Simulation summary

| formula | case | method | remark | result |
|---|---|---|---|---|
| amorphous Ga-Zn mixed oxide with a molar Ga-to-Zn ratio of 1:1 | O atom (bonded to 2 Ga and 1 Zn; 3.69 Å from the defect) at an O vacancy (charge +2; the missing O was bonded to 2 Ga and 1 Zn; nearest metals Zn at 1.5 Å, Ga at 2.1 Å, Ga at 2.9 Å, Zn at 3.1 Å and Ga at 3.3 Å) | HSE06 on r²SCAN geometries | such values missed their lab check; a learned potential made the glass; includes a lasting rearrangement of the glass | ¹⁷O quadrupolar coupling constant C_Q 5.31 MHz |
| amorphous InGaZnO_x (In/Ga/Zn molar ratio 1/2/1) | O atom (bonded to 2 Ga and 1 Zn; 3.36 Å from the defect) at interstitial H (charge +1; as a hydroxyl; nearest metals Ga at 2.3 Å, Ga at 2.6 Å, In at 2.7 Å, Ga at 2.8 Å and In at 3.0 Å) | r2SCAN | such values missed their lab check; a learned potential made the glass | ¹⁷O quadrupolar coupling constant C_Q 4.15 MHz; EFG asymmetry parameter η 0.77 |
| amorphous Ga-Zn oxide (Ga:Zn = 1:5) | O atom (bonded to 4 Zn; 2.56 Å from the defect) at an O vacancy holding two H (charge 0; as two H on metals; the missing O was bonded to 1 Ga and 3 Zn; nearest metals Ga at 1.6 Å, Zn at 2.1 Å, Zn at 2.2 Å, Zn at 3.0 Å and Zn at 3.5 Å) | LAK on r²SCAN geometries | such values missed their lab check; a learned potential made the glass; includes a lasting rearrangement of the glass | ¹⁷O quadrupolar coupling constant C_Q -2.07 MHz |
| amorphous In-Ga oxide (In:Ga = 1:5) | O atom (bonded to 3 Ga at 1.81 to 2.00 Å), defect-free, quenched sample 7 | LAK on r²SCAN geometries | such values missed their lab check; a learned potential made the glass | ¹⁷O quadrupolar coupling constant C_Q 4.78 MHz |